{"compound": "SrCa5Se6", "space_group": "C2/m", "system": "(010) surface, 18.9 Å film", "method": "HSE", "valence band maximum below the vacuum level [eV]": 5.0}
{"compound": "cotunnite PbCl2", "space_group": "Pnma", "system": "(001) surface, 10.0 Å film", "method": "DFT-LDA", "valence band maximum below the vacuum level [eV]": 7.0}
{"compound": "MgSbSe₂I", "space_group": "C2/m", "system": "(010) surface, film 6.1 angstroms in thickness", "method": "HISS+SOC", "valence band maximum below the vacuum level [eV]": 5.7}
{"compound": "KInS", "space_group": "Cmcm", "system": "(001) surface, film 15.0 angstroms in thickness", "method": "GGA-PBEsol", "valence band maximum below the vacuum level [eV]": 3.7}
{"compound": "sellaite (magnesium fluoride)", "system": "(110) surface, film 16.4 angstroms in thickness", "method": "mTASK", "valence band maximum below the vacuum level [eV]": 9.2}
{"compound": "Pt₃NiO₈", "system": "neutral Ni on the Pt site (Ni_{Pt}) in a sheet, 36-atom supercell", "method": "GGA-PBEsol", "valence band maximum below the vacuum level [eV]": 7.1}
{"compound": "CdSbO2Cl", "space_group": "P21/m", "system": "(010) surface, 12.0 Å film", "method": "GGA-PBEsol", "valence band maximum below the vacuum level [eV]": 6.0}
{"compound": "Sr₂La₂O₅", "space_group": "Cmce", "system": "(001) surface, film 13.6 angstroms in thickness", "method": "GGA-PBEsol", "valence band maximum below the vacuum level [eV]": 4.0}
{"compound": "α-BaCu₂Se₂", "system": "(010) surface, film 8.3 angstroms in thickness", "method": "HSE", "valence band maximum below the vacuum level [eV]": 4.3}
{"compound": "LiAgMoO₄", "space_group": "I4̄", "system": "(100) surface, film 7.6 angstroms in thickness", "method": "HSEsol", "valence band maximum below the vacuum level [eV]": 8.1}
{"compound": "BiAlO3", "space_group": "Pnma", "system": "(100) surface, 8.1 Å film", "method": "HSE", "valence band maximum below the vacuum level [eV]": 6.2}
{"compound": "MgPbSSe", "space_group": "P6̄m2", "system": "(112̄0) surface, film 10.0 angstroms in thickness", "method": "SCAN+rVV10", "valence band maximum below the vacuum level [eV]": 5.4}